## cubic Pt (platinum) (space group Fm-3m, cubic), substitutional Fe solute on the Pt site at a coherent (111) twin boundary
DFT-r2SCAN results
magnetic moment of the iron atom on the lattice site closest to the fault: 3.51 Bohr magnetons
m_Fe away from the fault (bulk-like site): 3.51 Bohr magnetons

## Ti5Si3 (space group P63/mcm), Fe migration by the vacancy mechanism, on Ti's site, paired with a vacancy of Ti
optB86b-vdW on r2SCAN geometries results
μ(Fe) at the transition state: 1.13 Bohr magnetons